First-principles data

[TASK] Si on Ga's site near the interface of amorphous Al2O3 on amorphous InGaZnO4, 0.3 Å into the amorphous InGaZnO4 from interface 2, at a site bonded to 5 O (remark: one site in one model; a metastable level in HSE06; the glass itself may hold the carrier; involves a charge at which the stack's own anions bond to each other; not converged with the cell's size; an unsure charge correction; the same calculation in HSE06 missed its lab check): (+3/+2) charge transition level above the VBM of amorphous InGaZnO4 = 0.11 eV
[HISS] C on O's site with added F near the interface of amorphous HfO2 on amorphous InGaZnO4, 0.9 Å into the amorphous InGaZnO4 from interface 1 (remark: one site in one model; a metastable level in HSE06; the glass itself may hold the carrier; includes a wider rearrangement of the stack; the same calculation in HSE06 missed its lab check): (+2/+1) charge transition level above the VBM of amorphous InGaZnO4 = 3.13 eV
[HSE06] O vacancy with added S near the amorphous SiO2/amorphous InGaZnO4 interface, 1.6 Å deep in a-SiO2, measured from interface 1 (remark: one site in one model; a metastable level; this method missed its lab check): (+2/+1) charge transition level above the VBM of amorphous InGaZnO4 = 1.32 eV, (+1/0) charge transition level above the VBM of amorphous InGaZnO4 = 0.62 eV